DFT results

BiSbS₂I₂ in #31; PBE+D4 (remark: doubtful); directional harmonic mean hole mass ⟨1/mh*⟩⁻¹: 0.558 m_0
BiVC2 in P3m1, sheet, 2 layers; PBE+D3(BJ); cleavage energy: 0.7 J/m^2
Cd₆SSe₃Te₂ in #156; r²SCAN; lattice constant a: 4.410 angstrom; unit-cell parameter c: 21.62 angstrom
Sc₂ZnPb in #123, (110) slab, 9.8 Å slab; LDA; vacuum work function: 4.2 eV
Ge₄Te₃S in #221; PBEsol; formation energy from the elements: -0.1 eV per atom
In2Al3As2P3 in Cm; PBEsol; atomic volume: 23 Å3/atom
1T-hafnium(IV) sulfide, two-dimensional crystal, 1L nanosheet; PBE+rVV10L; ionisation energy: 6.4 eV
alpha-zirconium monosilicide, (100) slab, 3.5 Å slab; PBE; average distance from each atom to its closest neighbor: 2.565 angstrom; slab thickness between the outermost nuclei: 2.007 angstrom; minimum distance between any two atoms: 2.473 angstrom
anti-Th3P4-type La₄Bi₃; LDA; density of electronic states g(E) within roughly 0.4 eV on either side of the Fermi level: 0.892 states/eV per atom
NaCl-type scandium monobismuthide, (110) slab, 12.6 Å slab; PBEsol; vacuum work function: 4.1 eV
zinc-blende HgSe in F-43m, (110) surface, 13.0 Å film; LDA; ionisation energy: 5.4 eV [expt.: HgSe (F-43m): ionisation energy 5.8 eV (photoelectric threshold)]
TaWN₂ in #187, (112̄0) slab, 8.7 Å slab; r²SCAN (remark: doubtful: it includes the strain energy of another functional's geometry); E_surf: 2.3 J/m^2
Ta₃NbS₈ in #164, two-dimensional crystal, 3 monolayers; optB88-vdW (remark: doubtful); density of electronic states g(E) within roughly 0.2 eV on either side of the Fermi level: 0.511 states/eV per atom
4H-germanium in #194, (0001) slab, H-passivated thin film, t = 20.0 Å; LAK; conduction band minimum below the vacuum level: 3.9 eV
ScInSi₂O₇ in #5, Cd(In), 1 in every 4 substituted; PBE; total magnetic moment per cell: 1 μ_B; maximum local spin moment: 0.120 μ_B
Sn₃SSe₅ in #8; LDA (remark: doubtful); directional harmonic mean hole mass ⟨1/mh*⟩⁻¹: 0.413 m_0